According to r²SCAN, trigonal InZnLiF₆ (P321) has a bulk modulus of 71 GPa.
At the GGA-PBEsol level, orthorhombic Sc₄CP₂ (Pbam) shows a net magnetic moment of 0.00 μB/atom.
At the rev-vdW-DF2 level, orthorhombic YTe₃ (Cmcm) shows a volume of 29.9 Å³/atom.
At the HSE level, tetragonal In₂Ba₃O₆ (I4/mmm) shows a calculated least direct gap of 2.86 eV.
At the r²SCAN level, MgCo2Mn2O8 (Imm2) shows a depth of absorption at 30.4 nm by TDDFT of 11.7 nm, a depth of absorption at 58.4 nm by TDDFT of 6.8 nm, a reflectance at 30.4 nm by TDDFT of 1.43 % and a reflectance at 58.4 nm by TDDFT of 10.3 %.
According to r2SCAN with the gap of HSE06, with independent particles, triclinic Ga₄Sr₃O₉ (P1̄) has a highest principal long-wave refractive index of 1.74 and an energy of the single oscillator that stands for its dispersion of 10.5 eV.
At the Boltzmann equation in r2SCAN level, monoclinic Ga₃Ba₃N₅ (C2/c) shows a share of the lattice thermal conductivity that is tunnelling between modes at 300 K by the Boltzmann equation in r2SCAN of 25.09 % and a mean width of the phonons, as a share of their frequency, in r2SCAN at 300 K of 2.3 %.
According to HSE, monoclinic Al₂Ag₂TeS₃ (C2) has a calculated least direct gap of 2.64 eV.